Calculated properties

| Crystal | Case | Theory | Remark | Result |
|---|---|---|---|---|
| initially clean m-HfO₂(1̄11) after O → 2 Br exchange at 6.9 O sites per nm² | reaction O(surface) + Br2(g) → 2 Br(surface) + 1/2 O2(g), in-plane supercell area: 1.31 nm2 | rev-vdW-DF2//r²SCAN+rVV10 | not checked against measurements; a rebuilt layer, which a real surface needn't reach | mean reaction energy (from zero up to this coverage) 1.06 eV |
| Si(100)-p(2×2) + 5.1 Br/nm², adsorbed on the bare buckled-dimer surface | reaction Br(g) → Br(surface), in-plane supercell area: 1.18 nm2 | r²SCAN+rVV10 | this method missed its lab check on metals | mean reaction energy (from zero up to this coverage) -3.64 eV |
| H/Al(100) with 0.8 H atoms nm⁻² adsorbed on the originally clean surface | reaction H(g) → H(surface), in-plane supercell area: 1.27 nm2 | RPBE//r²SCAN+rVV10 | r2SCAN+rVV10 missed its lab check | mean reaction energy (from zero up to this coverage) -2.08 eV |
| N/Mo(100) with 1.3 N atoms nm⁻² adsorbed on the originally clean surface | reaction N(g) → N(surface), in-plane supercell area: 0.79 nm2 | r²SCAN+rVV10 | this method missed its lab check; r2SCAN+rVV10's magnetism here may be an artefact | mean reaction energy (from zero up to this coverage) -7.28 eV |
| Cl-substituted hydroxylated α-Al₂O₃(0001), initially 15.3 bridging OH per nm², with 15.3 per nm² of them replaced by Cl | reaction OH(surface) + HCl(g) → Cl(surface) + H2O(g), in-plane supercell area: 1.37 nm2 | r²SCAN+rVV10 | not checked against measurements; a rebuilt layer, which a real surface needn't reach | mean reaction energy (from zero up to this coverage) 0.61 eV; mean reaction energy (from 10.2 per nm² up to this coverage) 0.94 eV |
| initially bare Cu(100), after adsorbing 23.7 H per nm² | reaction H(g) → H(surface), 1.01 nm² cell | rev-vdW-DF2//r²SCAN+rVV10 | r2SCAN+rVV10 missed its lab check; a rebuilt layer, which a real surface needn't reach | mean reaction energy (from zero up to this coverage) -2.38 eV |
| previously adsorbate-free (1̄11) face of monoclinic-phase ZrO₂ in which 0.8 oxygen atoms per nm² have been exchanged for sulfur | reaction O(surface) + 1/2 S2(g) → S(surface) + 1/2 O2(g), in-plane supercell area: 1.33 nm2 | rev-vdW-DF2//r²SCAN+rVV10 | not checked against measurements | mean reaction energy (from zero up to this coverage) 1.30 eV |
| AlN(10-10), with one F on each top Al and one H on each top N, after replacing 2.2 N per nm² by 3 F each | reaction N(surface) + 3/2 F2(g) → 3 F(surface) + 1/2 N2(g), in-plane supercell area: 0.93 nm2 | r²SCAN+rVV10 | not checked against measurements; a rebuilt layer, which a real surface needn't reach | mean reaction energy (from zero up to this coverage) -10.08 eV |
| TiN(111), with a full layer of O in the places of the next N, after adsorbing 3.2 Cl per nm² | reaction 1/2 Cl2(g) → Cl(surface), in-plane supercell area: 0.93 nm2 | RPBE//r²SCAN+rVV10 | not checked against measurements; a rebuilt layer, which a real surface needn't reach | mean reaction energy (from zero up to this coverage) -2.07 eV |
| β-phase Si₃N₄(0001) with 6.0 nm⁻² OH and 6.0 nm⁻² NH, with 4.0 nm⁻² OH exchanged for F | reaction OH(surface) + 1/2 F2(g) → F(surface) + 1/2 O2(g) + 1/2 H2(g), in-plane supercell area: 1.50 nm2 | r²SCAN+rVV10 | not checked against measurements; the starting surface has a lower form | mean reaction energy (from zero up to this coverage) -0.72 eV |
| initially bare wurtzite ZnO(10-10), after replacing 1.5 O per nm² by S | reaction O(surface) + 1/2 S2(g) → S(surface) + 1/2 O2(g), 1.34 nm² cell | r²SCAN+rVV10 | not checked against measurements | mean reaction energy (from zero up to this coverage) 0.45 eV |
| initially bare Si0.5Ge0.5(100), with buckled dimers (p(2×2)), after adsorbing 9.8 F per nm² | reaction F(g) → F(surface), 1.23 nm² cell | rev-vdW-DF2//r²SCAN+rVV10 | r2SCAN+rVV10 missed its lab check on metals; a rebuilt layer, which a real surface needn't reach; one random arrangement of the alloy | mean reaction energy (from zero up to this coverage) -5.44 eV |
| initially bare bixbyite In2O3(111), after replacing 3.4 O per nm² by S | reaction O(surface) + 1/2 S2(g) → S(surface) + 1/2 O2(g), in-plane supercell area: 1.78 nm2 | RPBE//r²SCAN+rVV10 | not checked against measurements | mean reaction energy (from zero up to this coverage) 0.59 eV |
| initially bare (110)-oriented InP after a surface uptake of 2.0 × 10¹⁴ HBr/cm² | reaction HBr(g) → HBr(surface, split or whole), in-plane supercell area: 1.47 nm2 | (RPA+rSE)@PBEsol//r²SCAN+rVV10 | r2SCAN+rVV10 missed its lab check on metals | mean reaction energy (from zero up to this coverage) -1.80 eV |
| originally adsorbate-free amorphous InGaZnO₄ following an uptake of 7.7 HF per nm² | reaction HF(g) → HF(surface, split or whole), in-plane supercell area: 1.16 nm2 | rev-vdW-DF2//r²SCAN+rVV10 | not checked against measurements; a rebuilt layer, which a real surface needn't reach; one patch of a glass that a learned potential made | mean reaction energy (from zero up to this coverage) -1.41 eV; mean reaction energy (from 6.0 per nm² up to this coverage) -1.19 eV |
| (101) face of low cristobalite (SiO₂), starting from 4.9 F nm⁻², following replacement of 2.5 O nm⁻² at a ratio of 2 F per O | reaction O(surface) + 2 HF(g) → 2 F(surface) + H2O(g), in-plane supercell area: 1.63 nm2 | RPBE//r²SCAN+rVV10 | not checked against measurements | mean reaction energy (from zero up to this coverage) -0.71 eV; mean reaction energy (from 1.8 per nm² up to this coverage) -1.33 eV |
| 4H-SiC(0001), with one OH on each top Si atom, after replacing 12.2 OH per nm² by F | reaction OH(surface) + HF(g) → F(surface) + H2O(g), 0.98 nm² cell | HSE06//r²SCAN+rVV10 | r2SCAN+rVV10 missed its lab check on metals; a rebuilt layer, which a real surface needn't reach; on the hexagonally stacked one of this polytype's two terraces; the starting surface has a lower form | mean reaction energy (from zero up to this coverage) -0.26 eV; mean reaction energy (from 9.2 per nm² up to this coverage) -0.22 eV |
| initially bare GaAs(110), after adsorbing 5.9 Cl per nm² | reaction HCl(g) → Cl(surface) + 1/2 H2(g), 1.35 nm² cell | rev-vdW-DF2//r²SCAN+rVV10 | r2SCAN+rVV10 missed its lab check on metals; a rebuilt layer, which a real surface needn't reach | mean reaction energy (from zero up to this coverage) -0.97 eV |